Simulation summary

Calculations on the O atom (of those within 4 Å) whose 1s level changes most at an O vacancy (charge +2) in a-InGaO (In:Ga = 2:1) with LAK with a full core hole on r2SCAN geometries (remark: such values missed their lab check; a learned potential made the glass; some sites aren't minima in HSE06; some sites include a lasting rearrangement of the glass) yield a site-to-site variation in the centroid shift of the oxygen K-edge absorption spectrum (1σ, 35 sites) of 0.32 eV, a mean O K-edge XAS centroid shift for the 11 sites bonded to 2 In and 1 Ga, relative to the same atom in the defect-free structure of -0.12 eV, a mean O K-edge XAS centroid shift for the 7 sites bonded to 2 In and 2 Ga, relative to the same atom in the defect-free structure of -0.14 eV, an O K-edge XAS centroid shift versus the same atom in the defect-free cell, averaged over 5 sites with 3 In neighbours of -0.05 eV, a mean O K-edge XAS centroid shift for the 6 sites bonded to 3 In and 1 Ga, relative to the same atom in the defect-free structure of -0.34 eV and a mean O K-edge XAS centroid shift for the 4 sites bonded to 1 In and 2 Ga, relative to the same atom in the defect-free structure of 0.10 eV.